Q: What does DFT (r2SCAN) give for MgTi$_3$O$_6$ (11$\bar{2}$0) (R$\bar{3}$) (5.2 Å film)?
A: The ionization potential is 4.15 eV.

Task: estimate the r2SCAN+D3(BJ) result for the (110) surface of Na3BrI2 (I4/mmm) (15.7 Å film).
Answer: ionization potential 6.35 eV